Computed values

With vdW-DF, we obtain for Liᵢ× in 1T-Se₂Ti (27-atom host supercell) a density of states within about 0.4 eV of the Fermi energy of 0.336 states/eV per atom.

With DFT-LDA, we obtain for KPb₂ (space group Fd3̄m, no. 227) (remark: doubtful) a density of states within about 0.4 eV of the Fermi energy of 0.656 states/eV per atom.